Calculated properties

Experimentally, unstrained ZnSe (F-43m) has a density of 5.26 g/cm³ (theoretical density). DFT (r2SCAN) predicts that zinc-blende ZnSe [F-43m] (-3% uniaxial strain along [001]) has a crystallographic density D_x of 5.314 g/cc, an average nearest-neighbor distance ⟨d_NN⟩ of 2.448 angstrom, a min. Zn–1NN distance of 2.448 angstrom, a longest Zn bond length in the first coordination shell of 2.448 angstrom and an avg. transverse strain ε_T of 1.144 %.
DFT (r2SCAN) predicts that monoclinic Pt3IrSi2 [Cm] has a crystallographic density D_x of 15.26 g/cc, an average nearest-neighbor distance ⟨d_NN⟩ of 2.436 angstrom, an a-axis length of 6.935 angstrom, a length of lattice vector b of 4.004 angstrom, a unit-cell edge length c of 6.930 angstrom and an interaxial angle β in the conventional cell of 109.5 deg.